{"formula": "HfSnS4", "case": "two-dimensional crystal", "xc": "HISS", "electron affinity [eV]": 5.4}
{"formula": "Cd2HgS2Te", "sg": "I-4m2", "case": "(100) surface, 10.8 Å film", "xc": "r²SCAN+D4", "electron affinity [eV]": 4.4}
{"formula": "tetragonal MgBeSn2As4", "sg": "I-4", "case": "(100) face, 11.6 Å film", "xc": "HSE06 hybrid DFT", "electron affinity [eV]": 3.7}
{"formula": "elpasolite K2NaCrF6", "case": "(110) face, 8.8 Å film", "xc": "HSE06 hybrid DFT", "electron affinity [eV]": 1.9}